Calculated properties

formula	case	functional	remark	result
elementary step Mo((CH3)3CN)2* → Mo((CH3)3CN)* + (CH3)3CN* on molybdenum (110)	-	harmonic transition-state theory on rev-vdW-DF2	this method missed its lab check on barriers; a ligand is bound by another atom than usual; the saddle is mainly another motion than the bond's breaking	log10 of the rate constant of the forward reaction in s⁻¹ at 200 °C 8.0; log10 of the rate constant of the forward reaction in s⁻¹ at 300 °C 8.9; log10 of the rate constant of the forward reaction in s⁻¹ at 400 °C 9.6
gas-phase electron-impact ion-pair formation C2Cl4 + e⁻ → CCl2⁺ + CCl2⁻ + e⁻	parent molecule: tetrachloroethylene	PBE0-D3(BJ)//ωB97X-D3(BJ)	not checked against measurements	thermochemical threshold E_th(0 K) 12.39 eV
bare W(110)	reaction Ta(NMe2)5 → Ta(NMe2)4* + NMe2* (Ta(NMe2)5 = pentakis(dimethylamido)tantalum) at a full inhibitor layer of bis(dimethylamino)dimethylsilane (bound by SiMe2(NMe2)2 → SiC4H12N* + C2H6N*; 1.3 per nm²), 1.48 nm² cell, gas at 10 Pa	transition-state theory on optB88-vdW//r2SCAN+rVV10	not checked against measurements; the inhibitors move aside, over an unknown barrier; with estimated vibrations	Arrhenius parameter E_a for the rate constant from the adsorbed state at 250 °C 3.19 eV; log10 of the rate constant from the adsorbed state in s⁻¹ at 250 °C -21.1; log10 of the fraction of impinging molecules that react at 250 °C -33.1
Hf0.5Zr0.5O2 (polar orthorhombic Pca2₁) doped with Gd on 6.25% of the cation sublattice and charge-balanced by vacancies on 1.56% of O sites	(111) film at +2% biaxial strain, one quasi-random Hf15Zr15Gd2O63 cell, lowest unconstrained path found for polarization reversal in 32 formula units	HSE06 on r2SCAN+rVV10 geometries	not checked against measurements	energy barrier for polarization reversal 18.0 meV per formula unit
InGaZnO4 (R3m) doped with zirconium to 7.7×10²⁰ atoms/cm³ (6.25% of the zinc sites)	crystal with Ga and Zn in separate layers, periodic array of neutral dopants, at the undoped r2SCAN lattice, no spin-orbit coupling	LAK on r2SCAN geometries	the same calculation in HSE06 missed its lab check	m*_opt ∥ c (undoped host, rigid bands, same n) 0.604 mₑ; in-plane (⊥ c) electron optical mass for the rigid-band host at equal carrier concentration 0.456 mₑ
4H-SiC	C self-interstitial, net spin 1 μB at charge -1 and 0 μB at charge -2	HSE	such barriers missed their lab check, and real ones can be far lower	E_b,n (classical, CC diagram, q = -1 before capture) 0.00 eV; E_b (Marcus), electron capture, q = -1 0.00 eV
ZrO2 (polar orthorhombic Pca2₁) doped with Pb on 9.38% of the cation sublattice and charge-balanced by vacancies on 4.69% of O sites	stress-free, one quasi-random Zr29Pb3O61 cell, uniform polarization reversal with oxygen crossing the cation planes, through Pbcm	HSE06 on r2SCAN+rVV10 geometries	not checked against measurements	energy barrier for polarization reversal 133.0 meV per formula unit
gas-phase reaction Hf(tBu)4 → HfH(tBu)3 + Me2C=CH2	-	r2SCAN-D4//PBE0-D3(BJ)	not checked against measurements	298 K reaction enthalpy 92.3 kJ/mol
Ge	Rh on a lattice site, at the measured lattice, charge +1	r²SCAN	such values missed their lab check; one k-point can split like atoms by about 0.3 eV	initial-state ΔE_B(Ge 2p) w.r.t. perfect crystal (avg. of 3 atoms at r = 2.4 Å from defect center, lower-valued of 2 site types at this r) 0.09 eV; Ge 2p BE(defective) − BE(pristine), initial state only, single atom, higher-valued of 2 kinds of site at 2.4 Å from the defect centre 0.17 eV; initial-state Ge 2p core-level binding-energy shift relative to the perfect crystal, averaged over 3 atoms 3.9 Å from the defect center 0.15 eV; initial-state Ge 2p core-level binding-energy shift relative to the perfect crystal, averaged over 8 atoms 4.0 Å from the defect center 0.16 eV
gaseous Ge(SiH3)2⁺	doublet, cation of: bis(silyl)germanium	ωB97X-D3(BJ)	-	E_ZPE 1.342 eV
(2×1)-reconstructed Si(100) surface with each dimer atom capped by one H	C atom (in CO; bonded to O, and to 2 Si of the surface) of reacted CO (inserted into a surface Si-Si bond), coverage 0.85 per nm²	r2SCAN ΔSCF on r2SCAN+rVV10 geometries	other products may be lower; less sure, as electrons probably drifted into a level that the hole pulls down	C 1s XPS peak position on a binding-energy scale zeroed at the adsorbate-free surface's vacuum level and calibrated with one measured line 290.20 eV
[MoO(HO2)(O2)2(H2O)]⁻ dissolved in water	roughly pentagonal bipyramidal, singlet, ligand bound by 5 O, protonated at O; ligand, in any protonation state: peroxide	ωB97M-V/SMD//B3LYP-D4 with no outer waters	-	HOMO energy level (E_HOMO) -9.520 eV; ε_LUMO (orbital may be diffuse) 0.569 eV; continuum solvation energy -290.5 kJ/mol; dipole moment in the center-of-mass frame 6.90 D